crystal	space group	case	method	remark	result
GeTe	R-3m	-	optB88-vdW	-	density of states within about 0.4 eV of the Fermi energy 0.108 states/eV per atom
Zr6CN5	P-31m	-	DFT (PBEsol)	-	density of states within about 0.4 eV of the Fermi energy 0.272 states/eV per atom; polycrystalline shear modulus in the Voigt-Reuss-Hill approximation 154.8 GPa; polycrystalline Young's modulus (Hill) 387.0 GPa; elastic modulus C11 491.6 GPa; elastic modulus C12 151.4 GPa; elastic modulus C13 121.0 GPa
Cd2MnSe3	P63mc	on the lattice of Cd2MnS3	DFT-LDA	-	density of states within about 0.4 eV of the Fermi energy 0.255 states/eV per atom; DOS spin polarization near E_F -60.74 %; max. atomic spin moment m_s 4.086 μ_B
W4Mo2C3Si3	No. 156	-	HSE06 hybrid DFT	-	density of states within about 0.4 eV of the Fermi energy 0.317 states/eV per atom
CaZn5Te6	P-31m	-	HSE12	-	density of states within about 0.4 eV of the Fermi energy 0.279 states/eV per atom; highest Γ-point phonon frequency of the simulation cell 228.4 cm-1
TaRuNiCu intermetallic	No. 2	-	DFT (PBEsol)	-	density of states within about 0.4 eV of the Fermi energy 0.354 states/eV per atom; highest Γ-point phonon frequency of the simulation cell 261.8 cm-1
PdCd2Ga intermetallic	No. 69	-	HISS	-	density of states within about 0.4 eV of the Fermi energy 0.248 states/eV per atom
SnCSi6	No. 8	-	HLE17	-	density of states within about 0.4 eV of the Fermi energy 0.095 states/eV per atom
Cs2ZnCl3F2	No. 38	-	optB88-vdW	-	density of states within about 0.4 eV of the Fermi energy 1.150 states/eV per atom; highest Γ-point phonon frequency of the simulation cell 384.9 cm-1
hafnium zirconium boride HfZr2B2	No. 12	-	vdW-DF3-opt1	-	density of states within about 0.4 eV of the Fermi energy 0.654 states/eV per atom
La2RhPtGa6 intermetallic	No. 38	-	rev-vdW-DF2	-	density of states within about 0.4 eV of the Fermi energy 0.506 states/eV per atom
YSc3Al4Sn4 intermetallic	No. 8	-	r2SCAN meta-GGA	-	density of states within about 0.4 eV of the Fermi energy 0.381 states/eV per atom
Nb10CoRh	C2/m	-	HSE06 hybrid DFT	-	density of states within about 0.4 eV of the Fermi energy 0.685 states/eV per atom
hafnium zirconium tantalum selenide HfZrTa2Se8	No. 12	-	optB88-vdW	-	density of states within about 0.4 eV of the Fermi energy 0.381 states/eV per atom
FePt4 intermetallic	No. 12	-	HSE06 hybrid DFT	-	density of states within about 0.4 eV of the Fermi energy 0.625 states/eV per atom; DOS spin polarization near E_F -40.37 %; max. atomic spin moment m_s 3.524 μ_B
MgZrZn intermetallic	No. 129	-	HSEsol	-	density of states within about 0.4 eV of the Fermi energy 0.449 states/eV per atom
NiPt3Cu8 intermetallic	No. 164	-	DFT-LDA	-	density of states within about 0.4 eV of the Fermi energy 0.447 states/eV per atom
TiMoSi4C6	No. 25	-	TPSS	-	density of states within about 0.4 eV of the Fermi energy 0.235 states/eV per atom
tin telluride SnTe	No. 194	-	LAK	-	density of states within about 0.4 eV of the Fermi energy 0.176 states/eV per atom
Mg2AgZnHg2 intermetallic	No. 12	-	HSE06 hybrid DFT	-	density of states within about 0.4 eV of the Fermi energy 0.246 states/eV per atom; polycrystalline shear modulus in the Voigt-Reuss-Hill approximation 25.90 GPa; polycrystalline Young's modulus (Hill) 68.40 GPa; highest Γ-point phonon frequency of the simulation cell 222.6 cm-1; Hill-averaged Poisson ratio 0.321; polycrystalline longitudinal elastic wave velocity v_l 3.391 km s⁻¹
BaSrAu4Ag2Zn4	No. 12	at 6 GPa	r2SCAN+SOC	-	density of states within about 0.4 eV of the Fermi energy 0.312 states/eV per atom
La2Sc intermetallic	No. 63	-	r2SCAN meta-GGA	-	density of states within about 0.4 eV of the Fermi energy 1.629 states/eV per atom; intraband plasma frequency ω_p (isotropic average) 3.263 eV; directionally averaged resistivity–mean free path product 13.25 10⁻¹⁶ Ω m²
Mg4Au4GaHg3 intermetallic	No. 215	-	r2SCAN+rVV10	doubtful	density of states within about 0.4 eV of the Fermi energy 0.409 states/eV per atom
HfTe	Pnma	-	optB88-vdW	-	density of states within about 0.4 eV of the Fermi energy 0.419 states/eV per atom; highest Γ-point phonon frequency of the simulation cell 168.7 cm-1